Simulation summary

[r²SCAN] orthorhombic ZnGeN2 (space group Pna21), -1% uniaxial strain along [100]: energy relative to the unstrained structure = 0.975 meV per atom, uniaxial tensile stress (negative in compression) = -2.747 GPa
[PET-MAD-S 1.6+D3(BJ) (machine-learned potential)] AgCuHgGeSe4 (space group I-4, no. 82), +1% biaxial strain in the (100) plane, other dimensions held: energy relative to the unstrained structure = 1.756 meV per atom, mean in-plane stress σ_∥ (positive = tensile) = 1.120 GPa
[r²SCAN+SOC] YRu2GeSi (space group I4mm, no. 107), +3% biaxial strain in the (001) plane, other dimensions held: energy relative to the unstrained structure = 34.20 meV per atom, mean in-plane stress σ_∥ (positive = tensile) = 10.06 GPa
[MACE-MPA-0 (machine-learned potential)] Ti2CuAl3 (space group R-3m, no. 166), +2.25% biaxial strain in the (11-20) plane: energy relative to the unstrained structure = 11.64 meV per atom, mean in-plane stress σ_∥ (positive = tensile) = 5.152 GPa